crystal  symmetry  system  functional  remark  workfunction [eV]  expt.
rhombohedral Ni3Cu3Al2 intermetallic  R-3m, No. 166  (11-20) slab, 4.1 Å slab  r²SCAN+rVV10  -  4.82  -
tetragonal Ir2Pd intermetallic  I4/mmm, No. 139  (100) slab, 4.1 Å slab  PBEsol  -  5.02  -
hafnium tantalum carbide HfTa2C3  -  (001)-cut slab, slab thickness ca. 10 Å, Miller indices {110} in the underlying cubic lattice, Al substitution at the outermost Ta positions  PBEsol  -  5.11  -
HfTi2N3  P-3m1  (10-10) surface, 10.6 Å film  PBEsol  -  4.09  -
monoclinic Li2ScAg2 intermetallic  C2/m, No. 12  (110) slab, 6.9 Å slab  PBE  -  2.86  -
FeRh intermetallic  -  (110)-cut slab, film thickness ~10 Å  PBEsol  -  4.94  -
(110)-oriented fluorite-type CoSi2 surface  -  7.5 Å slab  PBEsol  -  5.03  CoSi2 (Fm-3m): work function = 4.4 eV (approximate mid-value of reported values)
Rh  -  (0001)-cut slab, thickness ~11 Å, Ru replacing the outermost Rh atoms  PBEsol  -  5.41  -
Hf2TaNbC4  P4/mmm  (110) surface, 4.6 Å film  RPBE  -  2.94  -
(101)-oriented CuAl2-type CrSb2 surface  -  10.6 Å slab  PBEsol  -  4.38  -
orthorhombic Ti2Co4AgAl intermetallic  Cmmm, No. 65  (100) slab, 6.0 Å slab  PBEsol  -  4.60  -
(11-20)-oriented hexagonal Co2AsI surface  P-6m2, No. 187  5.4 Å slab  BLYP  -  4.45  -
AgCuS2  P21/c  (010) surface, 4.7 Å film  PBEsol+D3(BJ)  -  6.02  -
Ga2CO  P3m1  (11-20) surface, 8.3 Å film  PBE+D3  doubtful  5.02  -
(110)-oriented C54 TiSi2 surface  -  8.2 Å slab  PBEsol  -  4.08  TiSi2 (Fddd): work function = 3.95 eV
LiAl3  I4/mmm  (100) surface, 6.1 Å film  PBE  -  4.09  -
1T-TiSe2  -  freestanding sheet, 4 monolayers  PBE+D3(BJ)  -  5.34  -
scandium silver germanide ScAgGe  -  (10-10)-cut slab, thickness ≈ 8 Å, indices referred to the ordered cell, Cd substituted for the outermost Ag  LDA  -  4.52  -
tetragonal WPt intermetallic  P4/mmm, No. 123  (110) slab, 11.6 Å slab  r2SCAN  -  4.68  -
purple plague (Al2Au)  Fm-3m, No. 225  (111) slab, 6.9 Å slab  LDA  -  4.60  -
SnCu intermetallic  -  (10-10)-cut slab, thickness ~11 Å, Ti replacing the outermost Sn atoms  PBEsol  -  4.81  -
(100)-oriented orthorhombic palladium nickel silicide PdNiSi2 surface  Pmn21, No. 31  5.1 Å slab  PBE  -  4.47  -
(010)-oriented monoclinic Cs4NF surface  C2/m, No. 12  6.8 Å slab  WC  doubtful: the pseudopotential, basis or grid may have caused an error  0.39  -
(100)-oriented monoclinic scandium indium nitride Sc5InN6 surface  C2/m, No. 12  4.8 Å slab  TPSS  -  3.31  -
tetragonal LaC2  I4/mmm  (110) surface, 14.0 Å film  PBE  -  2.41  -
(001)-oriented NaCl-type YAs surface  -  17.5 Å slab  LDA  -  4.37  -
(110)-oriented zinc-blende InBi surface  -  14.5 Å slab  PBE  -  4.13  -
monoclinic ordered Sn0.5Ge0.5SSe  Pm, No. 6  freestanding sheet, 4 monolayers  rev-vdW-DF2  doubtful  5.64  -
(110)-oriented vacancy-ordered double perovskite Cs2WCl6 surface  -  7.2 Å slab  PBEsol  -  4.18  -
1T-FeI2  -  freestanding sheet, 1 monolayer  rVV10  -  5.20  -
(010)-oriented orthorhombic titanium platinum nickel silicide Ti2PtNiSi2 surface  Pmc21, No. 26  7.2 Å slab  PBE  -  4.21  -
CoCu intermetallic  -  (11-20)-cut slab, film thickness ~7 Å  PBE  -  4.42  -